fcc Ir in Fm-3m, spin-orbit: if heavy / the bands' velocities (r2SCAN, with PBEsol's spin-orbit correction) / plasma energy in r2SCAN 10.10 eV
Hf6C5 (hafnium carbide) in C2/m / DFT-r2SCAN / plasma energy in r2SCAN 3.83 eV / resistivity at 300 K of a square wire 8 nm wide in r2SCAN 29.6 μΩ cm / phonon-limited resistivity at 77 K by Ziman's formula in r2SCAN 1.58 μΩ cm / Drude lifetime of the electrons at 300 K in r2SCAN 19.4 fs / rise of the phonon-limited resistivity with temperature at 300 K in r2SCAN 0.482 % per K / ratio of the highest to the lowest resistivity by direction 1.44
La-Mg-Ga compound LaMg3Ga2 in C2/m / DFT-r2SCAN / plasma energy in r2SCAN 3.20 eV / resistivity at 300 K of a square wire 8 nm wide in r2SCAN 60.9 μΩ cm / phonon-limited resistivity at 77 K by Ziman's formula in r2SCAN 6.72 μΩ cm / Drude lifetime of the electrons at 300 K in r2SCAN 12.9 fs / rise of the phonon-limited resistivity with temperature at 300 K 0.355 % per K / ratio of the highest to the lowest resistivity by direction in r2SCAN 1.21
CaRe2Si2 in Imma / DFT-r2SCAN / plasma energy in r2SCAN 3.36 eV / resistivity at 300 K of a square wire 8 nm wide in r2SCAN 39.0 μΩ cm / phonon-limited resistivity at 77 K by Ziman's formula in r2SCAN 5.45 μΩ cm / Drude lifetime of the electrons at 300 K in r2SCAN 10.4 fs / rise of the phonon-limited resistivity with temperature at 300 K 0.378 % per K / ratio of the highest to the lowest resistivity by direction in r2SCAN 6.83
Pd6AlSe2 (palladium aluminum selenide) in I4mm / DFT-r2SCAN / plasma energy in r2SCAN 2.91 eV / resistivity at 300 K of a square wire 8 nm wide in r2SCAN 76.8 μΩ cm / phonon-limited resistivity at 77 K by Ziman's formula in r2SCAN 16.87 μΩ cm / Drude lifetime of the electrons at 300 K in r2SCAN 7.2 fs / rise of the phonon-limited resistivity with temperature at 300 K in r2SCAN 0.344 % per K / ratio of the highest to the lowest resistivity by direction in r2SCAN 2.35
Heusler LiNi2Ge / DFT-r2SCAN / plasma energy in r2SCAN 6.51 eV / resistivity at 300 K of a square wire 8 nm wide in r2SCAN 20.5 μΩ cm / phonon-limited resistivity at 77 K by Ziman's formula in r2SCAN 1.59 μΩ cm / Drude lifetime of the electrons at 300 K in r2SCAN 12.2 fs / rise of the phonon-limited resistivity with temperature at 300 K in r2SCAN 0.362 % per K / ratio of the highest to the lowest resistivity by direction 1.00
Sn2Te2Se in R-3m / the bands' velocities (r2SCAN, with PBEsol's spin-orbit correction) / plasma energy in r2SCAN 2.93 eV
Hf3Tc2Tl in P4/mmm / the bands' velocities (r2SCAN, with PBEsol's spin-orbit correction) / plasma energy in r2SCAN 3.72 eV
fluorite-type PtSn2 / the bands' velocities (r2SCAN, with PBEsol's spin-orbit correction) / plasma energy in r2SCAN 5.41 eV
HfTiGe4 in Amm2 / the bands' velocities (r2SCAN, with PBEsol's spin-orbit correction) / plasma energy in r2SCAN 2.96 eV
La4GaTe3 (lanthanum gallium telluride) in P2/c / DFT-r2SCAN / plasma energy in r2SCAN 2.48 eV / resistivity at 300 K of a square wire 8 nm wide in r2SCAN 92.2 μΩ cm / phonon-limited resistivity at 77 K by Ziman's formula in r2SCAN 9.35 μΩ cm / Drude lifetime of the electrons at 300 K in r2SCAN 16.2 fs / rise of the phonon-limited resistivity with temperature at 300 K in r2SCAN 0.348 % per K / ratio of the highest to the lowest resistivity by direction in r2SCAN 1.18
Sr2Pd2Au15 in R-3m / DFT-r2SCAN / plasma energy in r2SCAN 5.41 eV / resistivity at 300 K of a square wire 8 nm wide in r2SCAN 20.0 μΩ cm / phonon-limited resistivity at 77 K by Ziman's formula in r2SCAN 2.97 μΩ cm / Drude lifetime of the electrons at 300 K in r2SCAN 13.0 fs / rise of the phonon-limited resistivity with temperature at 300 K in r2SCAN 0.339 % per K / ratio of the highest to the lowest resistivity by direction 1.89